Calculated properties

According to Meep, on r2SCAN with the gap of HSE06, Cs4MgZn5Te8 (I222, no. 23) has a wire-grid polarizer transmittance at 248 nm of 41 %.

At the an index that was given by hand level, SrMgPF (P4/nmm, no. 129) (gap: HSE06, wavelength: 248, period: 100, width: 30, height: 150) (remark: with an index that was given by hand) shows a wire-grid polarizer transmittance at 248 nm of 41 %, an index of refraction of the film at 248 nm of 2.79 and an extinction coefficient k of the film at 248 nm of 1.60.

At the an index that was given by hand level, Ti3V2O11 (C2/c, no. 15) (gap: HSE06, wavelength: 248, period: 100, width: 30, height: 150) (remark: with an index that was given by hand) shows a wire-grid polarizer transmittance at 248 nm of 41 %, an index of refraction of the film at 248 nm of 2.77 and an extinction coefficient k of the film at 248 nm of 1.61.